Calculated properties

## the reaction cyclo[C(CHCH2)CHCHCHCH]* → cyclo[C(CHCH)CHCHCHCH]* + H* on Rh(211)
r2SCAN+rVV10//rev-vdW-DF2 results
remark: the same calculation in rev-vdW-DF2 missed its lab check; the slab's lower magnetic state isn't used
forward activation barrier from the adsorbed reactant: 0.74 eV

## MoOCl4* → MoCl4* + O* on Mo(110) precovered with 10.7 Si/nm², slab area 1.12 × 10⁻¹⁴ cm² per cell
r2SCAN+rVV10//rev-vdW-DF2 results
remark: the same calculation in rev-vdW-DF2 missed its lab check on clean surfaces' barriers; the surface itself rearranges; an adsorbed state may be short-lived; it may split as it lands; a ligand has nearly left the adsorbed molecule
forward activation barrier from the adsorbed reactant: 0.35 eV

## the reaction SiH2Cl* → SiHCl* + H* on Mo/Si-terminated tetragonal MoSi2(110)
rev-vdW-DF2 results
remark: this method missed its lab check
forward activation barrier from the adsorbed reactant: 0.24 eV

## CH3NH2* dissociation to CH3* and NH2* on the silicon-terminated (021) surface of C49-phase TiSi2 (a < c < b setting)
RPBE//rev-vdW-DF2 results
forward activation barrier from the adsorbed reactant: 1.55 eV
transition-state energy relative to the gas-phase reactant: 1.03 eV

## fragmentation of the adsorbed Ru(TMM)(CO)2 complex into surface-bound Ru(CO)2 and TMM species on the ruthenium (10-15) surface, tmm: trimethylenemethane
rev-vdW-DF2 results
remark: this method missed its lab check; the saddle is mainly another motion than the bond's breaking
forward activation barrier from the adsorbed reactant: 0.28 eV

## Ir–ring bond cleavage in adsorbed Ir(cyclo[CH2CHCHCHCHCH]) on Ir(111), giving Ir* and cyclo[CH2CHCHCHCHCH]*
optB88-vdW//rev-vdW-DF2 results
remark: the same calculation in rev-vdW-DF2 missed its lab check
forward activation barrier from the adsorbed reactant: 0.78 eV

## dissociation of adsorbed AlH2Cl into adsorbed AlHCl and H on W(110)
RPBE//rev-vdW-DF2 results
forward activation barrier from the adsorbed reactant: 0.03 eV
transition-state energy relative to the gas-phase reactant: -2.87 eV